First-principles data

(1̄11)-oriented monoclinic HfO₂ after surface hydroxylation (2.3 × 10¹⁴ terminal and 2.3 × 10¹⁴ bridging OH groups/cm²), F atom (bonded to Si) of intact adsorbed SiF2, adsorbed at a surface density of 0.76 × 10¹⁴ per cm²; r2SCAN ΔSCF on r2SCAN+rVV10 geometries (remark: its lab check passed, but had no case like this); EB(F 1s) (adsorbate-free surface E_vac = 0, calibrated to one experimental line): 691.12 eV
4H-SiC/SiO₂ heterostructure formed on the polar faces, added F atom (bonded to 1 C at 1.42 Å; 0.5 Å into the amorphous SiO2 from the interface at the C face (000-1) of 4H-SiC) at a C dangling bond (backed by three Si) with added F (charge 0; 0.2 Å into the 4H-SiC from the interface at the C face (000-1) of 4H-SiC) in a stack; PBEsol ΔSCF on HSE06 geometries (remark: atoms' shifts narrowly missed their lab check; one small model of the interface); F 1s BE (vs. 4H-SiC VBM, calibrated to one measured line): 684.91 eV
bare α-Al₂O₃ (0001) substrate, F atom (bonded to Ti) of intact adsorbed TiF4, adsorbed at a surface density of 0.73 × 10¹⁴ per cm²; HSE06 ΔSCF on r2SCAN+rVV10 geometries (remark: its lab check passed, but had no case like this; partly dissociated, with a bond stretched by over 18%; less sure, as electrons probably drifted into a level that the hole pulls down); EB(F 1s) (adsorbate-free surface E_vac = 0, calibrated to one experimental line): 689.50 eV
Ir(111)-(2×2) with 0.25 ML of O in fcc sites, F atom (bonded to S; F-S 1.65 Å; one of 2 alike) of intact adsorbed SF4, adsorbed at a surface density of 0.98 × 10¹⁴ per cm²; r2SCAN ΔSCF on r2SCAN+rVV10 geometries (remark: its lab check passed, but had no case like this; at best metastable, as a reacted form is lower); BE(F 1s) relative to the Fermi edge with single-line experimental calibration: 684.82 eV
Si(100)-(2×1), with one NH2 and one H on each dimer, and every NH2 on the same side of the row, F atom (in C5H2F6O2; bonded to C; one of 6 alike) of reacted hexafluoroacetylacetone (enol) (inserted into a surface Si-Si bond), coverage 0.85 per nm²; r2SCAN ΔSCF on r2SCAN+rVV10 geometries (remark: its lab check passed, but had no case like this; other products may be lower); EB(F 1s) (adsorbate-free surface E_vac = 0, calibrated to one experimental line): 692.20 eV
bare TiO₂ anatase (101) surface, F atom (bonded to Mo; F-Mo 1.83 Å; one of 2 alike) of intact adsorbed MoF6, adsorbed at a surface density of 0.86 × 10¹⁴ per cm²; PBEsol ΔSCF on r2SCAN+rVV10 geometries (remark: its lab check passed, but had no case like this; at best metastable, as a reacted form is lower); EB(F 1s) (adsorbate-free surface E_vac = 0, calibrated to one experimental line): 690.65 eV
bare, unpassivated NiSi(010) (space group No. 62, Pnma setting, b shortest), F atom (in F2S; bonded to S; F-S 1.63 Å) of reacted SF4 (split into F2S (on Ni) and 2 × F (on Si)), adsorbed at a surface density of 0.89 × 10¹⁴ per cm²; r2SCAN ΔSCF on r2SCAN+rVV10 geometries (remark: its lab check passed, but had no case like this; the thin slab distorts; the surface is metastable, as it has a lower form; other products may be lower); BE(F 1s) relative to the Fermi edge with single-line experimental calibration: 684.86 eV
pristine MgO (100) facet, F atom (bonded to Cl) of intact adsorbed ClF3, adsorbed at a surface density of 0.71 × 10¹⁴ per cm²; r2SCAN ΔSCF on r2SCAN+rVV10 geometries (remark: its lab check passed, but had no case like this; at best metastable, as a reacted form is lower; less sure, as electrons probably drifted into a level that the hole pulls down); EB(F 1s) (adsorbate-free surface E_vac = 0, calibrated to one experimental line): 688.43 eV
hydroxylated (111) surface of bixbyite-type Y₂O₃ with a bridging OH coverage of 3.1 nm⁻², F atom (in C2F3O2; bonded to C, and to Y of the surface) of the adsorbed product of the step OH* + CF3COOH → O2CCF3* + H2O, adsorbed at a surface density of 0.52 × 10¹⁴ per cm²; HSE06 ΔSCF on r2SCAN+rVV10 geometries (remark: its lab check passed, but had no case like this; the product may have lower forms); EB(F 1s) (adsorbate-free surface E_vac = 0, calibrated to one experimental line): 693.05 eV
AlN(0001), with three F for every four top Al atoms, surface F atom (bonded to Al; 0.1 Å below the adsorbate-free surface's top heavy atom; F-Al 1.68 Å) beside intact adsorbed SiH4, coverage 1.00 per nm²; r2SCAN ΔSCF on r2SCAN+rVV10 geometries (remark: its lab check passed, but had no case like this; the slab has an unscreened polarization field; the slab's own field lowers the top's lines by roughly 0.55 eV against the substrate's; a bond of the surface opens); EB(F 1s) (adsorbate-free surface E_vac = 0, calibrated to one experimental line): 690.74 eV
(1̄11)-oriented monoclinic ZrO₂ after surface hydroxylation (4.5 × 10¹⁴ OH/cm² in bridging sites), F atom (bonded to Si, and to Zr of the surface; one of 2 alike) of intact adsorbed SiF4, adsorbed at a surface density of 0.75 × 10¹⁴ per cm²; HSE06 ΔSCF on r2SCAN+rVV10 geometries (remark: its lab check passed, but had no case like this; a bond of the surface opens); EB(F 1s) (adsorbate-free surface E_vac = 0, calibrated to one experimental line): 690.09 eV
Co(0001) (clean surface), F atom (bonded to Hf; one of 2 alike) of intact adsorbed HfF4, adsorbed at a surface density of 1.19 × 10¹⁴ per cm²; r2SCAN ΔSCF on r2SCAN+rVV10 geometries (remark: its lab check passed, but had no case like this); BE(F 1s) relative to the Fermi edge with single-line experimental calibration: 684.50 eV
Ru(0001), with a full layer of H in fcc hollows, F atom (bonded to C) of intact adsorbed CF, coverage 0.99 per nm²; RPBE ΔSCF on r2SCAN+rVV10 geometries (remark: its lab check passed, but had no case like this; at best metastable, as a reacted form is lower; a bond of the surface opens); BE(F 1s) relative to the Fermi edge with single-line experimental calibration: 685.97 eV
dimer-reconstructed Si₀.₅Ge₀.₅(100) bearing OH on Si and H on Ge in all dimers, in an alternating left-right pattern along the row, F atom (bonded to Si of the surface; one of 2 alike) of reacted F2 (split into 2 × F (on Si)), adsorbed at a surface density of 0.82 × 10¹⁴ per cm²; HSE06 ΔSCF on r2SCAN+rVV10 geometries (remark: one random arrangement of the alloy; other products may be lower); EB(F 1s) (adsorbate-free surface E_vac = 0, calibrated to one experimental line): 690.58 eV
a-HfO₂/a-InGa₃Zn₂O₈ stack, added F atom (bonded to 1 Hf at 1.95 Å; 1.0 Å into the amorphous InGa3Zn2O8 from the interface) at an O vacancy with added 2 F (charge 0; 1.4 Å into the amorphous InGa3Zn2O8 from the interface) in a stack; r2SCAN ΔSCF on HSE06 geometries (remark: atoms' shifts narrowly missed their lab check; one small model of the interface; includes a wider rearrangement of the stack); F 1s core-electron binding energy (CEBE) relative to Ev of amorphous InGa₃Zn₂O₈, after one-point calibration to experiment: 682.03 eV
hydroxyl-terminated wurtzite ZnO(0001) with bridging OH at a surface density of 5.6 nm⁻², F atom (bonded to Zn of the surface) of intact adsorbed ClF3, adsorbed at a surface density of 0.92 × 10¹⁴ per cm²; PBEsol ΔSCF on r2SCAN+rVV10 geometries (remark: its lab check passed, but had no case like this; the slab has an unscreened polarization field; partly dissociated, with a bond stretched by over 18%; the slab's own field lowers the top's lines by roughly 0.2 eV against the substrate's; at best metastable, as a reacted form is lower; a bond of the surface opens); EB(F 1s) (adsorbate-free surface E_vac = 0, calibrated to one experimental line): 686.99 eV
amorphous HfO₂/monolayer WSe₂ stack, added F atom (bonded to 1 Hf at 1.92 Å; 0.1 Å into the monolayer WSe2 from the interface) at a Se vacancy with added 2 F (charge -1; spin moment 1 μB; 1.3 Å into the monolayer WSe2 from the interface) in a stack; r2SCAN ΔSCF on HSE06+D3(BJ) geometries (remark: atoms' shifts narrowly missed their lab check; one small model of the interface; the mean of any spin-split line); F 1s BE with respect to the VBM of monolayer WSe₂ (calibrated to one measured peak): 683.23 eV
bare InP(110), F atom (in F5W; bonded to W; F-W 1.90 Å; one of 4 alike) of the adsorbed product of the step WF6 → WF5* + F*, coverage 0.68 per nm²; PBEsol ΔSCF on r2SCAN+rVV10 geometries (remark: its lab check passed, but had no case like this; the product may have lower forms; less sure, as electrons probably drifted into a level that the hole pulls down); EB(F 1s) (adsorbate-free surface E_vac = 0, calibrated to one experimental line): 690.15 eV
Mo(110) (clean surface), F atom (bonded to Si, and to Mo of the surface) of intact adsorbed SiF2, adsorbed at a surface density of 0.89 × 10¹⁴ per cm²; PBEsol ΔSCF on r2SCAN+rVV10 geometries (remark: its lab check passed, but had no case like this); BE(F 1s) relative to the Fermi edge with single-line experimental calibration: 685.28 eV
pristine bixbyite-type In₂O₃(111), F atom (in F3Si; bonded to Si; one of 3 alike) of reacted SiF4 (split into F3Si (on O) and F (on In)), adsorbed at a surface density of 0.56 × 10¹⁴ per cm²; r2SCAN ΔSCF on r2SCAN+rVV10 geometries (remark: its lab check passed, but had no case like this; other products may be lower); EB(F 1s) (adsorbate-free surface E_vac = 0, calibrated to one experimental line): 692.22 eV
a-HfO₂/a-SiO₂ stack, added F atom (bonded to 2 Hf at 2.12 to 2.18 Å with an angle of 109°; 1.0 Å into the amorphous HfO2 from the interface) at an O vacancy with added 2 F (charge 0; 0.5 Å into the amorphous HfO2 from the interface) in a stack; PBEsol ΔSCF on HSE06 geometries (remark: atoms' shifts narrowly missed their lab check; one small model of the interface; includes a wider rearrangement of the stack); F 1s core-electron binding energy (CEBE) relative to Ev of amorphous HfO₂, after one-point calibration to experiment: 682.87 eV
W(110) (clean surface), F atom (in F4W; bonded to W, and to W of the surface; F-W 1.99 Å, F-surface W 2.12 Å) of the adsorbed product of the step WF5* → WF4* + F* (earlier: WF6 dissociates at its bond to F), adsorbed at a surface density of 0.88 × 10¹⁴ per cm²; PBEsol ΔSCF on r2SCAN+rVV10 geometries (remark: its lab check passed, but had no case like this; the product may have lower forms); BE(F 1s) relative to the Fermi edge with single-line experimental calibration: 685.27 eV
pristine GaN (101̄0) facet, F atom (bonded to Mo, and to Ga of the surface; F-Mo 2.10 Å, F-surface Ga 1.95 Å) of intact adsorbed MoF6, adsorbed at a surface density of 1.01 × 10¹⁴ per cm²; HSE06 ΔSCF on r2SCAN+rVV10 geometries (remark: its lab check passed, but had no case like this); EB(F 1s) (adsorbate-free surface E_vac = 0, calibrated to one experimental line): 690.24 eV
a-HfO₂/a-In₂O₃ stack, added F atom (bonded to 2 In at 2.34 to 2.37 Å with an angle of 115°; 6.6 Å into the amorphous In2O3 from the interface) at an O vacancy with added 2 F (charge 0; 5.5 Å into the amorphous In2O3 from the interface) in a stack; HSE06 ΔSCF (remark: atoms' shifts narrowly missed their lab check; one small model of the interface; includes a wider rearrangement of the stack); F 1s core-electron binding energy (CEBE) relative to Ev of amorphous In₂O₃, after one-point calibration to experiment: 682.06 eV
Ta(110) (clean surface), F atom (in FS; bonded to S) of reacted SF6 (split into FS (on Ta) and 5 × F (on Ta)), adsorbed at a surface density of 0.81 × 10¹⁴ per cm²; PBEsol ΔSCF on r2SCAN+rVV10 geometries (remark: its lab check passed, but had no case like this; other products may be lower); BE(F 1s) relative to the Fermi edge with single-line experimental calibration: 683.58 eV
Al₂O₃ on In₀.₅Ga₀.₅As(001) with As termination, added F atom (bonded to 1 Al at 1.74 Å; 0.1 Å into the amorphous Al2O3 from the interface) at an As dangling bond (backed by one Al, one Ga and one In) with added F (charge -1; spin moment 1 μB; 0.3 Å into the In0.5Ga0.5As from the interface) in a stack; PBEsol ΔSCF on HSE06 geometries (remark: atoms' shifts narrowly missed their lab check; one small model of the interface; the alloy is an ordered stand-in; the mean of any spin-split line; the passivant doesn't stay bonded at the defect; the defect has rebonded away from its first site); F 1s BE referenced to the In₀.₅Ga₀.₅As VBM (calibrated to a single experimental peak): 684.14 eV
Pt(111) (clean surface), F atom (bonded to Pt of the surface; one of 2 alike) of reacted F2 (split into 2 × F (on Pt)), adsorbed at a surface density of 0.94 × 10¹⁴ per cm²; PBEsol ΔSCF on r2SCAN+rVV10 geometries (remark: its lab check passed, but had no case like this; other products may be lower); BE(F 1s) relative to the Fermi edge with single-line experimental calibration: 681.44 eV
amorphous Si2N2O with 1.7 NH2, 3.4 OH and 3.4 NH per nm², F atom (bonded to C; one of 6 alike) of intact adsorbed hexafluoroacetylacetone (enol), coverage 0.85 per nm²; PBEsol ΔSCF on r2SCAN+rVV10 geometries (remark: its lab check passed, but had no case like this; one small patch, and a learned potential made the glass; the surface is metastable, as it has a lower form; at best metastable, as a reacted form is lower); EB(F 1s) (adsorbate-free surface E_vac = 0, calibrated to one experimental line): 693.13 eV
α-cristobalite SiO₂(101) with a surface Si–CH₃ density of 4.9 nm⁻², F atom (in CHF2; bonded to C; one of 2 alike) of reacted CF2 (turned into CHF2 (with H from the slab, on C)), adsorbed at a surface density of 0.61 × 10¹⁴ per cm²; r2SCAN ΔSCF on r2SCAN+rVV10 geometries (remark: its lab check passed, but had no case like this; other products may be lower); EB(F 1s) (adsorbate-free surface E_vac = 0, calibrated to one experimental line): 691.84 eV